Simulation summary

ordered Sn0.8Ge0.2Te (I4), (100) face, 9.8 Å film by GGA-PBEsol → ionization energy 4.36 eV
Sc2Ge (P4/nmm) by MACE-MPA-0 (machine-learned potential) → bulk modulus 71 GPa
ordered Sn0.1Si0.4Ge0.5 (R3m), neutral Ge-site vacancy (site 2 of 5), 30-atom cell by HISS → density of states within about 0.4 eV of the Fermi level 0.151 states/eV per atom
Ge7SbSi16 (P-3m1), far pair by DFT-LDA (remark: doubtful: it includes the strain energy of another functional's geometry) → interaction energy of the pair (negative for attraction) 0.164 eV
GdLa2O3, (10-10) film, about 9 Å thick (on the ordered crystal's own axes) by GGA-PBEsol → net magnetic moment 1.19 μB/atom
InBP2 (P3m1), Cd atom occupying an In lattice site (site 1 of 2), 1 in 8 by PET-OMat-S (machine-learned potential) → substitution energy -0.05 eV
Y5Si3 (P63/mcm), Ca atom occupying an Y lattice site (15-fold site), 10% Ca by DFT-LDA → density of states within about 0.4 eV of the Fermi level 0.661 states/eV per atom
Pt4Rh (I4/m) by SevenNet-l3i5 (machine-learned potential) → elastic constant C44 87.21 GPa, Poisson's ratio (Hill average) 0.379, longitudinal speed of sound in a polycrystal 4.115 km/s, transverse speed of sound in a polycrystal 1.818 km/s, elastic Debye temperature 245.5 K
Ru4WTi5 (P4/mmm) by HSE → calculated band gap 0.00 eV
NiPt2Fe (P4mm), Zn atom occupying a Fe lattice site, 1 in 8 by optPBE-vdW → density of states within about 0.4 eV of the Fermi level 1.161 states/eV per atom, spin polarisation near the Fermi level -31.77 %, net spin moment of the cell 28.65 μB, largest spin moment on one atom 2.888 μB
Sb6S4Se2Te3, neutral Sb-site vacancy (site 5 of 6) in a sheet, 30-atom cell, from the pure elements by DFT-LDA (remark: doubtful: it includes the strain energy of another functional's geometry) → formation energy 1.68 eV
Al3Ga3N5P (Cm), neutral Al-site vacancy (next to 4 N), 36-atom cell, from the pure elements by HSE (remark: doubtful: it includes the strain energy of another functional's geometry) → formation energy 8.29 eV
Al3AuSc2 (R-3m), neutral interstitial C, 24-atom cell by BEEF-vdW → density of states within about 0.4 eV of the Fermi level 0.605 states/eV per atom
Zn8PdZr3 (Cm), neutral Zn-site vacancy (site 1 of 4), 36-atom cell, from the pure elements by GGA-PBEsol → formation energy 0.99 eV
Zn4CsP3 (P4/mmm), Se atom occupying a P lattice site (8-fold site), 1 in 12 by HSE → calculated widest gap near the Fermi level 0.528 eV, calculated gap between filled and empty levels 0.000 eV
RhFeS4 (P21/c), (001) face, 11.0 Å film by GGA-PBEsol → net magnetic moment 0.05 μB/atom